Computed values

crystal	symmetry	system	method	remark	result
PtCaGe	Imm2, No. 44	(100) surface, 4.3 Å thick film	r²SCAN	-	density of electronic states g(E) within roughly 0.2 eV on either side of the Fermi level 0.322 states/eV per atom
Pt4Sn	Imma	(001) surface, 7.3 Å film	r²SCAN	-	density of electronic states g(E) within roughly 0.2 eV on either side of the Fermi level 0.983 states/eV per atom
ScZr5Rh6	Cmmm	(010) surface, 20.7 Å film	r²SCAN	-	density of electronic states g(E) within roughly 0.2 eV on either side of the Fermi level 0.743 states/eV per atom
SrCuAs	P-6m2	(11-20) surface, 10.4 Å film	GGA-PBEsol	-	density of electronic states g(E) within roughly 0.2 eV on either side of the Fermi level 0.099 states/eV per atom
BiFeSc4	C2/c, No. 15	(001) surface, 10.3 Å thick film	mBEEF	-	density of electronic states g(E) within roughly 0.2 eV on either side of the Fermi level 0.921 states/eV per atom
PdRhAs	-	film with its surfaces parallel to the (100) planes, around 8 Å in thickness, indices relative to the ordered structure's axes, outermost Rh exchanged for Ir	GGA-PBEsol	-	density of electronic states g(E) within roughly 0.2 eV on either side of the Fermi level 0.561 states/eV per atom
AlAu6MgBa2	-	film with its surfaces parallel to the (11-20) planes, around 10 Å in thickness, indices relative to the ordered structure's axes, outermost Au exchanged for Cu	HSE	-	density of electronic states g(E) within roughly 0.2 eV on either side of the Fermi level 0.386 states/eV per atom
Ni2PdTi2	P4/mbm, No. 127	(100) surface, 10.1 Å thick film	r²SCAN	-	density of electronic states g(E) within roughly 0.2 eV on either side of the Fermi level 0.720 states/eV per atom
Zn3Ca2Ge	Pmc21, No. 26	(110) surface, 11.4 Å thick film	BEEF-vdW	-	density of electronic states g(E) within roughly 0.2 eV on either side of the Fermi level 0.468 states/eV per atom
Cu3Ge	P63/mmc, No. 194	(10-10) surface, 13.6 Å thick film	GGA-PBEsol	-	density of electronic states g(E) within roughly 0.2 eV on either side of the Fermi level 0.339 states/eV per atom
Nb2VMo	Fm-3m	-	HSE	-	density of electronic states g(E) within roughly 0.2 eV on either side of the Fermi level 1.073 states/eV per atom; Fermi velocity averaged over the Fermi surface 5.853 10⁵ m/s
SnLaSe	I4/mmm, No. 139	-	GGA-PBEsol	-	density of electronic states g(E) within roughly 0.2 eV on either side of the Fermi level 0.501 states/eV per atom; Voigt–Reuss–Hill shear modulus 36.55 GPa; Hill Young's modulus EH 91.75 GPa; single-crystal elastic constant C11 121.3 GPa; single-crystal elastic constant C12 64.29 GPa; single-crystal elastic constant C13 30.43 GPa
ordered Hf0.5Zr0.5B2	P6/mmm, No. 191	(11-20) surface, 6.3 Å thick film	BEEF-vdW	-	density of electronic states g(E) within roughly 0.2 eV on either side of the Fermi level 0.414 states/eV per atom
RuNb3	Cmcm, No. 63	(010) surface, 9.0 Å thick film	mBEEF	-	density of electronic states g(E) within roughly 0.2 eV on either side of the Fermi level 1.014 states/eV per atom
CoFe2	I4/mmm, No. 139	-	HSE12s	-	density of electronic states g(E) within roughly 0.2 eV on either side of the Fermi level 0.246 states/eV per atom; spin polarization near the Fermi level -14.75 %; largest local spin magnetic moment μ_spin 3.335 Bohr magnetons
GaNiRuMn	F-43m, No. 216	(110) surface, 8.3 Å thick film	HSE	-	density of electronic states g(E) within roughly 0.2 eV on either side of the Fermi level 0.355 states/eV per atom; spin polarization near the Fermi level -5.86 %; largest local spin magnetic moment μ_spin 4.256 Bohr magnetons
NiPdHf	I4mm, No. 107	(110) surface, 11.6 Å thick film	r²SCAN	-	density of electronic states g(E) within roughly 0.2 eV on either side of the Fermi level 0.549 states/eV per atom
AlNb4GeC2	P-6m2, No. 187	(11-20) surface, 4.7 Å thick film	r²SCAN	doubtful	density of electronic states g(E) within roughly 0.2 eV on either side of the Fermi level 0.366 states/eV per atom
Sr4Mg5La	P4/mmm	(110) surface, 8.6 Å film	GGA-PBEsol	-	density of electronic states g(E) within roughly 0.2 eV on either side of the Fermi level 1.135 states/eV per atom
Ta2MoPd	P4/mmm	-	HSEsol	-	density of electronic states g(E) within roughly 0.2 eV on either side of the Fermi level 0.685 states/eV per atom; Fermi velocity averaged over the Fermi surface 4.886 10⁵ m/s
Ga4Ba3Si2	C2/m, No. 12	(110) surface, 8.1 Å thick film	HSE	doubtful: the average over energy may be far from the value at the Fermi level itself, and can even change the other way	density of electronic states g(E) within roughly 0.2 eV on either side of the Fermi level 0.442 states/eV per atom
SrAg2GaSn	Imm2	(010) surface, 9.0 Å film	GGA-PBEsol	-	density of electronic states g(E) within roughly 0.2 eV on either side of the Fermi level 0.609 states/eV per atom
Ag5Ti2	I4/mmm, No. 139	(110) surface, 4.1 Å thick film	r2SCAN+rVV10	-	density of electronic states g(E) within roughly 0.2 eV on either side of the Fermi level 0.818 states/eV per atom
GaAg2SrS4	I-42m, No. 121	(100) surface, 10.1 Å thick film	HISS	doubtful: the cells may differ in a second way, such as a distortion that only some of them made, so their differences needn't come from the stated change	density of electronic states g(E) within roughly 0.2 eV on either side of the Fermi level 0.328 states/eV per atom